r2SCAN run on monoclinic Ti4CO (P2/m), in the unit cell of Zr4CO finished: lowest optical phonon at the zone centre (negative if imaginary) = 89.38 cm⁻¹
r2SCAN run on orthorhombic Sr3CaS3O (Amm2) finished: energy of formation = -2.49 eV per atom
PBEsol run on MgZrSb (P4/nmm) finished: bulk modulus = 75 GPa
optB88-vdW run on rhombohedral RbBrF6 (R-3m) finished: calculated band gap = 3.49 eV
PBEsol run on orthorhombic calcium mercury cadmium sulfide CaHg2Cd2S5 (Imm2) (remark: without LO-TO splitting) finished: top optical phonon = 319 cm⁻¹
r2SCAN run on Ca5S4Se (I4/mmm) (remark: without LO-TO splitting) finished: top optical phonon = 310 cm⁻¹
r2SCAN+SOC run on tetragonal Sr-Nb-Au compound SrNb2Au2 (I4/mmm) finished: volume = 22.0 Å³ per atom
r2SCAN run on Al4PN3 (P-43m) finished: density = 2.980 g/cm³, mean distance to the nearest neighbour = 1.992 Å, lattice constant a = 4.654 Å, mean distance from P to its 4 nearest neighbours = 2.196 Å, mean distance from N to its 4 nearest neighbours = 1.962 Å